Computed values

Crystal; Space group; Theory; Result; observed
rutile ZnF2; P42/mnm; HSE06@PBE; theoretical lowest direct band-gap energy E_dir 6.093 eV; band gap 7.0 eV
Nd3Ni6Ga2; Im-3m; GGA-PBE; average volume per atom 17 Å³ per atom; -